Calculated properties

gaseous Ir(MeCp)2, name: bis(methylcyclopentadienyl)iridium; G0W0@ωB97X-D3(BJ)//ωB97X-D3(BJ) (remark: not checked against measurements); vertical ionization energy from occupied level 25 (counted from the HOMO, degenerate levels as one): 17.5 eV; vertical ionization energy from occupied level 26 (counted from the HOMO, degenerate levels as one): 17.9 eV; vertical ionization energy from occupied level 27 (counted from the HOMO, degenerate levels as one): 21.2 eV; vertical ionization energy from occupied level 28 (counted from the HOMO, degenerate levels as one): 22.3 eV; vertical ionization energy from occupied level 29 (counted from the HOMO, degenerate levels as one): 23.7 eV; vertical ionization energy from occupied level 30 (counted from the HOMO, degenerate levels as one): 26.8 eV
(202̄1)/[12̄10] symmetric tilt GB in hcp Ru, uniaxial tension normal to the boundary at 0 K, in-plane lattice fixed, 44-site bicrystal, narrowest width 2.7 Å, boundary spacing 13 Å, 450 eV plane-wave cutoff, strain relative to the clean bicrystal's length; r2SCAN (remark: not fully relaxed); r_void (largest void, to the closest nucleus) at 21% applied strain: 3.0 angstrom; largest lateral slip between neighbouring atoms at 21% strain: 2.1 angstrom
non-crystalline Ga₂O₃, O atom (bonded to 3 Ga; 1.60 Å from the defect) at an O vacancy holding two H (charge +2; as one H on metal and a hydroxyl; the missing O was bonded to 3 Ga; nearest metals Ga at 1.7 Å, Ga at 2.1 Å, Ga at 2.9 Å, Ga at 3.3 Å and Ga at 3.4 Å); r2SCAN (remark: not checked against measurements; a learned potential made the glass; without the cell's charged background, about 0.2 eV higher per unit of positive charge; with the core hole its sign may differ); initial-state ΔBE(O 1s) vs. the O mean in the defect-free film: -0.35 eV; initial-state ΔBE(O 1s) vs. the same atom without the defect: 0.23 eV
abstraction reaction AlH(CH₃)₂ + Br → Al(CH₃)₂ + HBr in the gas phase; ωB97X-D3(BJ); Hirshfeld atomic charge of aluminum in product 1: 0.37 e; r_Br–H (new bond in product 2): 1.42 angstrom; second-product Mayer bond order for the newly created Br–H bond: 0.99; partial atomic charge of bromine in the second product (Hirshfeld method): -0.10 e
a-InGaZnO₄ terminated by OH at an areal density of 6.9 nm⁻², band of the bend of OH bonded to In and Zn (the lower in wavenumber of 2 such; one mode per cell) at the reacting site before the step O-H* + O-SiH2(NHtBu)* → (O)2SiH2* + tBuNH2 (earlier: SiH2(NHtBu)2 binds at O-H and loses NHtBu as tBuNH2), computational cell 1.2 nm² in area; r2SCAN+rVV10 (remark: not checked against measurements; one small patch, and a learned potential made the glass; less sure, as it couples to atoms that were held); infrared intensity I⊥ (per cell, field perpendicular to the surface plane): 25 km/mol
Ni(tmeda)(C2H4)Cl adsorbed on Al-terminated Ni2Al3(10-11), tmeda: tetramethylethylenediamine; r2SCAN+rVV10//rev-vdW-DF2 (remark: the same calculation in rev-vdW-DF2 missed its lab check; some starts fell apart, so it may be short-lived); E_f [Ni(s)/CH₄(g)/NH₃(g)/HCl(g)/H₂(g) references]: 5.22 eV
the first intermediate in the aqueous oxidation of the Cd-Se bond of Cd(OH)(H2O)2-SeH (a cluster model of CdSe) by Br2, 3 further explicit waters, etchant at 1 mol/L, multistep oxidation; at this point: with the bond whole and no new group other than water on the metal; ωB97M-V/SMD//B3LYP-D4 (remark: a structure keeps a stray imaginary mode); Cd-Se Wiberg bond order (bond to the leaving group): 0.17; central Cd atomic charge (IAO): 1.53 e; IAO charge q(Se) of the leaving atom: -0.02 e
α-cristobalite SiO₂(101) surface with a single-silanol density of 4.9 nm⁻², reaction O-SbCl2* + H2O + H2O → O-SbCl(OH)* + HCl + H2O (co-reactant's ligand exchange; following O-H* + SbCl3 → O-SbCl2* + HCl; the grafted Sb is bonded to one O of the surface), slab model with a 1.63 nm² lateral cell; HSE06-D3(BJ)//r2SCAN+rVV10 (remark: r2SCAN+rVV10 missed its lab check on barriers; the saddle may be that of another motion); forward reaction barrier from the adsorbed state: 0.71 eV; energy of the transition state above the separated reactants: -0.54 eV; reverse barrier from an intermediate: 0.47 eV; ΔE‡_overall, largest rise from any state to a subsequent one, desorption step included: 1.88 eV
C at the Cu/β-Si₃N₄ coincidence phase boundary, (111) plane of Cu against (0001) plane of β-Si₃N₄, interfacial solute density of one atom per 0.50 nm², 9:1 surface cells in coincidence at 0°, Si₃N₄ side strained by -0.3% and -0.3%; r2SCAN (remark: not checked against measurements; an idealized interface, with no sites tried inside the Si3N4; the fracture surfaces are metastable; the conductor would break within itself first; holds only for this coverage, as the guest rebuilds the face; includes a transfer of charge that parted faces wouldn't have); E_seg^FS, interstitial solute from bulk Cu to the Si₃N₄ fracture surface (negative = bound): -2.02 eV
β-Si₃N₄(0001) (6.0 OH/nm², 6.0 NH/nm²) after uptake of 2.7 HCl/nm², periodic surface cell, 1.50 nm² in area; rev-vdW-DF2//r2SCAN+rVV10 (remark: a rebuilt layer, which a real surface needn't reach; the starting surface has a lower form); vacuum level offset between the modified and unmodified surfaces (modified minus unmodified), referenced to the bulk-like region of the slab: -0.89 eV
SiH₃N(CH₃)₂ adsorbed on the Mo-precovered (19.4 nm⁻²), Si-terminated (112) surface of tetragonal MoSi₂, slab area 1.24 × 10⁻¹⁴ cm² per cell; rev-vdW-DF2 (remark: this method missed its lab check on clean surfaces; the surface itself rearranges; the layer rearranges into a lower form than its reference; an adsorbed state may be short-lived; it may split as it lands; it binds differently on the clean surface); ΔΔE_ads vs. clean surface (positive = weaker binding): -2.47 eV
the gas-phase ligand exchange MoHCp(CO)3 + AlCl3 → MoHCl(CO)3 + AlCpCl2; transition-state theory with Eckart tunneling on ωB97M-V//ωB97X-D3(BJ) (remark: not checked against measurements; in ωB97M-V at 300 °C it's limited by the products' separation, so only an upper bound); log10 P_rxn (per collision, T = 100 °C, high-pressure limit): -24.9; log10 P_rxn (per collision, T = 200 °C, high-pressure limit): -19.2; log10 P_rxn (per collision, T = 300 °C, high-pressure limit): -15.5; log10 P_rxn (per collision, T = 400 °C, high-pressure limit): -13.0
LiF (Fm-3m), cleavage on the (210) plane, cut between atomic planes 0.89 Å apart, with Li and F outermost on both sides; r2SCAN (remark: on a k-mesh that may miss the band edges); calculated Eg (rigid opening δ = 1.05 Å): 8.06 eV; calculated Eg (rigid opening δ = 1.4 Å): 7.47 eV; calculated Eg (rigid opening δ = 1.9 Å): 6.93 eV; calculated Eg (rigid opening δ = 2.6 Å): 6.57 eV; calculated Eg (rigid opening δ = 3.6 Å): 6.50 eV
cubic ordered In₀.₇₅Al₀.₂₅As (P4̄3m, No. 215), Pt_Al, chemically ordered alloy; DD-RSH-CAM (remark: a lower state may be missing); spectral width of the emission at T = 300 K (e⁻ capture, initial q = +1): 0.19 eV
bixbyite In2O3 (Ia-3), C on O's site, net spin 1 μB at charge +5 and 0 μB at charge +4, in a metastable form at charge +4; DD-r2SCAN (remark: it has rearranged away from the named sites; one charge is never the lowest (negative U); the same atoms are lower as another defect; an unsure charge correction; from an extrapolated curve; such values missed their lab check); Franck–Condon relaxation energy in charge state +4 after a vertical transition from charge state +5: 0.55 eV; Huang-Rhys parameter for charge state +4, from the relaxed geometry of charge state +5: 24
gas-phase ion-pair formation e⁻ + AlCl2(iPr-amd) → AlCl2⁻ + iPr-amd⁺ (rearranged) + e⁻, iPr-amd: N,N'-diisopropylacetamidinato; PBE0-D3(BJ)//ωB97X-D3(BJ) (remark: not checked against measurements); thermochemical onset at 0 K: 8.65 eV
bilayer of BiTeCl (Te-Bi-Cl from the bottom) midway between AbC AcB and AbC BaC stacking, sites labeled bottom to top, uppercase for anions and lowercase for cations; HSE06-D3(BJ) on r2SCAN+rVV10 geometries (remark: not checked against measurements); electrostatic potential difference (vacuum above minus vacuum below): -2070.3 mV
cubic zirconium carbide (ZrC) (Fm3̄m, No. 225), Pt_C; PBEsol on r2SCAN geometries (remark: not checked against measurements); dissolution energy of Pt with bulk Pt and diamond as reference states: 3.48 eV
supported Co_5 cluster on bare m-ZrO₂(1̄11), no reaction with the surface; r2SCAN+rVV10 (remark: this method missed its lab check; the flat form isn't level); total energy difference, heaped or upright configuration minus flat-lying configuration: -0.02 eV
amorphous oxide of In and Zn in the atomic ratio 5:1, O atom (bonded to 3 In and 1 Zn; 3.16 Å from the defect) at an O vacancy holding two H (charge 0; as two H on metals; the missing O was bonded to 2 In and 1 Zn; nearest metals Zn at 2.0 Å, In at 2.2 Å, In at 2.5 Å, Zn at 2.7 Å and In at 3.5 Å); r2SCAN (remark: not checked against measurements; a learned potential made the glass; includes a lasting rearrangement of the glass; with the core hole its sign may differ); initial-state ΔBE(O 1s) vs. the O mean in the defect-free film: -0.08 eV; initial-state ΔBE(O 1s) vs. the same atom without the defect: -0.39 eV
gas-phase dissociative ionization e⁻ + PdCp(allyl) → PdCp⁺ + allyl + 2 e⁻; CCSD(T)//ωB97X-D3(BJ) (remark: not checked against measurements); thermochemical onset at 0 K: 10.24 eV
hexagonal La2O3 (P-3m1), Si on La's site next to interstitial O, charge +2, spin 1/2, about Cs symmetry, nucleus: O with 4 La at 2.34 to 2.41 Å and 1 O at 2.58 Å, 2.58 Å from the atom with the most spin; r2SCAN on HSE06 geometries; ¹⁷O nuclear quadrupole coupling e²Qq/h: 0.30 MHz; N↑ − N↓ in the atom's Voronoi cell: 0.045 electrons
gaseous Si(NH2)4, name: tetraaminosilane; binary-encounter-Bethe (BEB) theory on G0W0 levels//ωB97X-D3(BJ) (remark: not checked against measurements); Maxwellian electron-impact ionization rate coefficient at Te = 2 eV: 4.6e-16 m³/s; Maxwellian electron-impact ionization rate coefficient at Te = 3 eV: 3.4e-15 m³/s; Maxwellian electron-impact ionization rate coefficient at Te = 5 eV: 2e-14 m³/s; Maxwellian electron-impact ionization rate coefficient at Te = 10 eV: 1e-13 m³/s
single Ti adatom on 1.5%-biaxially-tensile-strained monolayer WS₂; rev-vdW-DF2 (remark: the same calculation in r2SCAN+rVV10 missed its lab check on barriers; a closer site of lower spin may have been missed); adatom migration barrier for hopping in the most favorable direction: 0.607 eV
gallium nitride (GaN), V_Ga–P_N complex, spin state with total moment 0 μB for defect charge -1 and 1 μB for defect charge -2; DD-r2SCAN (remark: the same atoms are lower as another defect; a lower electronic state was found; such values missed their lab check); luminescence band width at 0 K for capture of a hole by the defect with charge -2: 0.31 eV
substitutional Al_Si near the interface of SiO₂ on a Si₃N₄ substrate, 1.1 Å into the amorphous SiO2 from interface 2, at a site bonded to 1 N + 3 O, Fermi level at the VBM of amorphous Si3N4, against fcc Al and Si; r2SCAN (remark: one site in one model; not checked against measurements); formation energy (q = -1): 0.91 eV
orthorhombic nickel monosilicide (NiSi) (Pnma, No. 62), Pt diffusing by the vacancy mechanism, Pt on an Si site next to an Si vacancy, the lowest-energy complex having Pt shifted to Ni's site, axis order b < a < c; r2SCAN (remark: not checked against measurements; activation energies built on it missed their lab check); migration barrier Em (∥ [010]): 1.38 eV; upper limit on the migration energy for diffusion in all three dimensions: 1.87 eV; highest saddle-point energy for solute jumps, relative to the most stable solute–vacancy pair: 1.38 eV
non-crystalline In–Ga–Zn oxide with [In]:[Ga]:[Zn] = 1:3:6, O atom (bonded to 1 Ga and 3 Zn; 3.57 Å from the defect) at an O vacancy with one H 3.6 Å away (charge -1; as H on metal; the missing O was bonded to 4 Zn; the metals nearest to the vacant site are Zn at 1.6 Å, In at 1.6 Å, Zn at 1.9 Å, Zn at 3.3 Å and Zn at 3.5 Å); r2SCAN (remark: not checked against measurements; a learned potential made the glass; metals trap two of the electrons, and in HSE06 such forms are almost never as stable as charge +1; without the cell's charged background, about 0.2 eV higher per unit of positive charge; with the core hole its sign may differ); initial-state ΔBE(O 1s) vs. the O mean in the defect-free film: -0.43 eV; initial-state ΔBE(O 1s) vs. the same atom without the defect: 0.07 eV
F transfer to the surface (SiF₄* → SiF₃* + F*) on the Si-terminated TaSi₂(101̄2) slab with a preadsorbed Cl layer of 3.9 atoms nm⁻², slab area 1.53 × 10⁻¹⁴ cm² per cell; rev-vdW-DF2 (remark: not checked against measurements); reaction energy at infinite separation of the adsorbed species: -0.40 eV
clean Rh(111) single-crystal surface, ordered monolayer of the carboxylic acid C12H24O2 (R-COOH → RCOO* + ½ H2, R = undecyl), 5.36 × 10¹⁴ molecules/cm², 1 per cell; BEEF-vdW on rev-vdW-DF2 geometries (remark: not checked against measurements); reaction energy per molecule relative to the uncoated surface and gas-phase molecules (negative = favorable): -1.31 eV; work function of the surface without the monolayer: 5.36 eV
germanium (Ge), S_Ge, most stable geometry for each charge state; DD-r2SCAN; defect relaxation volume in charge state +2 at EF = E_VBM: 4.6 Å³; relaxation volume in charge state +2 with the Fermi level at the conduction band minimum: 20.1 Å³; slope of defect formation energy vs. (001) biaxial tensile strain, charge state +2, Fermi level at VBM: -27 meV/%; slope of defect formation energy vs. tensile strain, uniaxial stress along [110], charge +2, Fermi level at the valence band edge: -13 meV/%
clean In₀.₅Ga₀.₅As(110) surface, etch step *InCl + HCl(g) → *InCl-Cl + H (on 1 As) (HCl splitting its H-Cl bond; once the site has reacted with 1 HCl), simulation box with 1.46 nm² in-plane area; r2SCAN+rVV10 (remark: the alloy is an ordered stand-in; the saddle covers only a later part of the step); change in the slab's outward dipole per simulation cell on going from the unreacted surface to the saddle point: -0.01 e Å